Calculated properties

W2SiGe3 (Amm2) / r²SCAN / average distance from Ge to its 10 nearest neighbors 2.723 Å
ScRuRh₂B (P4/mmm), neutral hydrogen interstitial defect, simulation box of 30 atoms / r²SCAN / average DOS within approximately ±0.4 eV of the Fermi level 0.505 states/eV per atom
ordered In₀.₇₅Ga₀.₂₅As₀.₅Sb₀.₅ (Amm2) / r²SCAN / arithmetic mean of the Voigt and Reuss shear moduli 26.72 GPa / Young's modulus E in the Hill approximation 68.27 GPa / Poisson's ratio (Hill) 0.278 / empirically predicted hardness H_V 4.034 GPa / v_L (polycrystal) 3.961 km s⁻¹ / isotropic aggregate V_S 2.197 km s⁻¹
SrRhSn(100) surface (P4/nmm), film thickness 6.7 Å / r²SCAN / average DOS within approximately ±0.2 eV of the Fermi level 0.553 states/eV per atom
MoNi8 (I4/mmm), neutral Mo-on-Ni antisite (next to 2 Mo and 10 Ni), 27-atom cell / r²SCAN / average DOS within approximately ±0.4 eV of the Fermi level 1.130 states/eV per atom
MnFe₆Ni₇ (P4/mmm) / HSE06 / average DOS within approximately ±0.4 eV of the Fermi level 0.429 states/eV per atom / spin polarization around the Fermi energy -51.53 % / highest spin moment of any atom 3.773 μB
MgHN(110) surface (Ama2), film thickness 7.0 Å / HSE06 / electron affinity χ 2.06 eV
Ba3HfTi2O9 (Amm2) / r²SCAN / computed maximum gap around the Fermi energy 2.995 eV / computed energy gap between occupied and unoccupied states 2.995 eV
PtSeTe(010) surface (P2₁/m), film thickness 9.8 Å / r²SCAN / vacuum work function 5.03 eV
ZrSe₂I₂, hafnium replacing zirconium in a sheet, with 16.7% hafnium / PBEsol / E_vac − E_VBM 5.76 eV
HfNb₆AlC₄ (P-6m2), neutral hafnium-on-niobium antisite (site 2 of 3), relative to the pure elements, supercell of 48 atoms / HSE06 (remark: doubtful: it includes the strain energy of another functional's geometry) / energy of formation -0.36 eV
NbWGe₄(110) surface (C2/m), film thickness 6.2 Å / SCAN (remark: doubtful: it includes the strain energy of another functional's geometry) / E_surf 1.88 J/m²
CdZnTe2 (R3m), under -3% of biaxial strain in the (0001) plane ({111} on the underlying cubic axes) / PBEsol / computed maximum gap around the Fermi energy 0.646 eV / computed energy gap between occupied and unoccupied states 0.646 eV
RbSrSb (P4/nmm) / PBEsol / formation energy from the elements -0.76 eV atom⁻¹
Mg₂Au₉Zn (P4/mmm), neutral gold monovacancy (site 1 of 4), simulation box of 24 atoms / HSEsol / average DOS within approximately ±0.4 eV of the Fermi level 0.220 states/eV per atom
Cr (Pm-3n), (111) surface, 6.8 Å film / PBEsol / average DOS within approximately ±0.2 eV of the Fermi level 1.269 states/eV per atom